* hydroxylated monoclinic HfO2(-111), with 2.3 terminal OH and 2.3 bridging OH per nm², C atom (in C13H17HfO; bonded to H, 2 C and Hf; one of 8 alike) of the adsorbed product of the step O-H* + Hf(MeCp)2Me(OMe) → O-Hf(MeCp)2(OMe)* + CH4, coverage 0.76 per nm²: r2SCAN on r2SCAN+rVV10 geometries (remark: the product may have lower forms) ground-state QTAIM charge of C -0.24 e, Bader charge on core-ionised C, counting the hole's positive charge -1.29 e, increase in the adsorbate's Bader electron population with the core hole (an overestimate of the charge transfer) 0.15, highest minus lowest initial-state C 1s core-level shift (CLS) among like atoms 0.30 eV
* gas-phase dissociation RuMeCl → RuCl + CH3: CCSD(T)//ωB97X-D3(BJ) (remark: not checked against measurements; a ground state's spin is unsure) BDE(0 K) 2.34 eV
* F on O's site in amorphous In-Ga-Zn oxide (In:Ga:Zn = 2:2:1), at an O site originally bonded to In at 2.12 Å, Zn at 2.13 Å, In at 2.19 Å, In at 2.25 Å, Fermi level at the conduction band minimum, against ½F2 and ½O2: HSE06 hybrid DFT (remark: a learned potential made the glass; not checked against measurements; one site in one model) E_form, charge state +1 -1.49 eV
* Si0.5Ge0.5(100), with OH on each dimer's Si and H on its Ge, on alternate sides of the row, butanethiol adsorbed, A = 1.22 nm², P = 10 Pa: transition-state theory on ωB97M-V//r2SCAN+rVV10 (remark: not checked against measurements; one random arrangement of the alloy) common logarithm of the fraction of sites occupied by the intact molecule at equilibrium at 250 °C, disregarding reactions -7.5
* rutile GeO₂, Si_Ge, uncharged defects at 1E20/cm3, mean over crystal directions: HSE06 (partly with r2SCAN force constants) + T-matrix and Boltzmann transport (remark: the same calculation in r2SCAN missed its lab check) κ_lat(200 K) 83.4 W/m·K, κ_lat(400 K) 34.4 W/m·K, κ_lat(600 K) 21.9 W/m·K
* ordered Hf₀.₅Zr₀.₅O₂ (No. 7), La_Hf, polar orthorhombic phase, Hf and Zr in alternate (001) planes, charge 0, spin 1/2, about C1 symmetry, nucleus: La with 8 O at 2.22 to 3.03 Å, part of the defect, 4.7 Å from the atom with the most spin: HSE06 hybrid DFT (remark: a lower, rearranged state exists; the defect's images may have set the spin's place) ∫(ρ↑ − ρ↓) dV over the atom's Voronoi cell 0.010 electrons, atomic s spin population ρs (PAW sphere) 0.001 electrons, p-orbital spin population in the atom's PAW sphere 0.007 electrons, f-projected spin magnetization within the atom's PAW sphere 0.002 electrons
* the reactant complex of the gas-phase reaction Ru(EtCp)2 + Si(OH)(NH2)3 → Ru(OSi(NH2)3)(EtCp) + EtCpH, singlet; second reactant: a molecular model of a silanol on nitride; surface modeled: silicon nitride; EtCpH: 1-ethylcyclopentadiene: PW6B95-D3(BJ)//ωB97X-D3(BJ) (remark: not checked against measurements) H_rel (298 K, separated reactants as zero) -33.0 kJ/mol
* bare, unpassivated amorphous InGaZnO₄, Al atom (in CH3AlCl; bonded to C and Cl, and to 2 O of the surface) of reacted AlMe2Cl (split into CH3AlCl (on O) and CH3 (on O)), surface coverage 0.86 nm⁻²: HSE06 ΔSCF on r2SCAN+rVV10 geometries (remark: not checked against measurements; one small patch, and a learned potential made the glass; other products may be lower) Al 2p3/2 binding energy shift relative to Al bonded to 2 C and Cl in gas-phase AlMe2Cl -0.67 eV
* adlayer of iPr-dad on Al/Ni-terminated NiAl(110), 1.64 nm² cell, iPr-dad: 1,4-diisopropyl-1,4-diazabutadiene: rev-vdW-DF2 (remark: not checked against measurements; at best metastable in rev-vdW-DF2; a forced packing, past saturation) average adsorption energy per adsorbate at a coverage of 3.0 nm⁻² (negative if bound) -0.25 eV
* NH₃ on N(CH₃)₂/Mo(110) at a precoverage of 2.7 N(CH₃)₂/nm², 1.12 nm² surface supercell: RPBE//rev-vdW-DF2 (remark: the same calculation in rev-vdW-DF2 missed its lab check on clean surfaces) energy of adsorption (negative = exothermic) -0.34 eV, E_ads − E_ads(clean surface), positive if weaker 0.33 eV
* single hafnium adatom on suspended monolayer HfS₂ (1T polytype) without defects, at the energy maximum along the penetration reaction coordinate: r2SCAN+rVV10 (remark: the spin state depends on the k-mesh) site-projected moment of Hf (Hirshfeld scheme) 0.17 Bohr magnetons, total magnetisation 2 Bohr magnetons
* gaseous VO2⁻, triplet, anion of: vanadium dioxide: r2SCAN-D4//ωB97X-D3(BJ) (remark: the singlet is spin-contaminated, so the true gap is probably about twice this) ΔE_elec(singlet − triplet) 0.35 eV
* free pair of neutral oxygen and hafnium atoms, pair energy minus the sum of the isolated-atom energies, lowest state found: scalar-relativistic LDA (remark: not checked against measurements) interaction energy at a separation of 0.2 Å 9069.7 eV, interaction energy at a separation of 0.25 Å 5528.8 eV, interaction energy at a separation of 0.3 Å 3585.1 eV, interaction energy at a separation of 0.35 Å 2393.1 eV, interaction energy at a separation of 0.4 Å 1641.3 eV, interaction energy at a separation of 0.45 Å 1159.1 eV
* hydroxylated β-Ga2O3(010), with 5.8 terminal OH and 5.8 bridging OH per nm², reaction O-H* + (O)2GaEt* → (O)3Ga* + C2H6 (later ligand exchange; following O-H* + GaEt3 → O-GaEt2* + C2H6 and then O-H* + O-GaEt2* → (O)2GaEt* + C2H6; the grafted Ga is bonded to two O and two OH of the surface), 1.37 nm² cell: RPBE//r2SCAN+rVV10 (remark: r2SCAN+rVV10 missed its lab check on barriers) energy barrier 1.54 eV, reverse activation energy from the adsorbed products 1.26 eV
* HCHO adsorbed on the bare (111) facet of Ir, non-dissociative adsorption, θ = 0.98 nm⁻²: rev-vdW-DF2 (remark: the same calculation in r2SCAN+rVV10 missed its lab check; at best metastable, as a reacted form is lower in r2SCAN+rVV10) adsorption energy, defined as E(adsorbate/surface) − E(surface) − E(free adsorbate) -0.96 eV
* gaseous Ru(EtCp)(dmpd), name: (2,4-dimethylpentadienyl)(ethylcyclopentadienyl)ruthenium (DER): B2GP-PLYP-D3(BJ)//ωB97X-D3(BJ) (remark: not checked against measurements; the ion is at best metastable) adiabatic EA with rearrangement of the anion -0.67 eV, vertical detachment energy of the isomerized anion 1.15 eV
* 3C-GaP, H_P: DD-RSH-CAM highest stable charge state 2 e, lowest charge state that is stable -2 e
* cymene adsorbed on Ru(10-11), cymene: p-cymene: detailed balance with unit sticking on r2SCAN+rVV10//rev-vdW-DF2 (remark: the same calculation in rev-vdW-DF2 missed its lab check on binding energies) desorption rate constant at 200 °C, log10(k/s⁻¹) -17.7, desorption rate constant at 300 °C, log10(k/s⁻¹) -11.3, desorption rate constant at 400 °C, log10(k/s⁻¹) -6.7
* 5-atom tantalum nucleus on the clean GaN(10-10) surface, without surface reaction: DFT (PBEsol) (remark: the same calculation in r2SCAN+rVV10 missed its lab check; a larger cell may hold a lower, longer shape; rests on an intact structure that is metastable against reacting with the surface) energy of the heaped or upright form less the flat-lying form 0.51 eV
* (0001)-oriented α-Al₂O₃ with a bare surface, band of the umbrella of CH3 bonded to N (2 modes per cell) at the reacting site after the step SiMe3(NMe2) → SiMe3* + NMe2*, 1.4 nm² supercell: r2SCAN+rVV10 (remark: not checked against measurements; the product may have lower forms) IR intensity per cell with the field normal to the surface 0.4 km/mol
* Si(NH₂)₃-NHSiF₃ + H₃PO₄ reaction in water (Si–N bond breaking, silicon nitride cluster model), microsolvated by 3 extra waters, 1 mol/L etchant, associative route: r2SCAN-D4/SMD//B3LYP-D4 (remark: this method missed its lab check; the change with temperature is unreliable; probably overstates the barrier, as another protonated group would leave first; ωB97M-V's Si-N barriers are far below those from measured etch rates) common logarithm of the transition-state theory (TST) rate per bond per second in 1 molar etchant at 80 °C -4.2, common logarithm of the transition-state theory (TST) rate per bond per second in 1 molar etchant at 160 °C -1.2
* gaseous SnHI, name: hydridoiodotin: ωB97M-V without VV10//ωB97X-D3(BJ) dipole moment μ 2.31 D
* a-SiO₂ (4.1 OH/nm²), band of the N-C stretch of CH2 bonded to C and N (mixed with the N-C stretch of CH3 bonded to N; skeletal bend at Hf bonded to three N and O; one mode per cell) at the reacting site before the step O-H* + O-Hf(NEtMe)3* → (O)2Hf(NEtMe)2* + HNEtMe (earlier: Hf(NEtMe)4 binds at O-H and loses NEtMe as HNEtMe), 1.5 nm² supercell: rev-vdW-DF2 (remark: such values missed their lab check in r2SCAN+rVV10; one small patch, and a learned potential made the glass) ν̃_harm 1143 cm-1
* amorphous indium gallium zinc oxide with an atomic ratio of In:Ga:Zn = 5:1:3, O atom (neighbours Zn at 1.98 Å (which has 4 O), In at 2.08 Å (5 O), In at 2.12 Å (5 O)), pristine, quenched model 4, 1 eV broadening, energies calibrated against the measured ZnO peak: r2SCAN with a full core hole (remark: such values missed their lab check; a learned potential made the glass) photon energy at which the O K-edge absorption cross section first reaches 0.25 Mb 530.94 eV, E_centroid (O K-edge XAS, 528–548 eV) 538.12 eV, location of the 1st of 4 maxima in the O K-edge absorption cross-section 532.9 eV, energy position of oxygen K-edge XANES peak 2 of 4 534.6 eV, O K-edge XANES peak position (peak 3 of 4) 538.6 eV, O K-edge NEXAFS peak position (4th of 4) 544.4 eV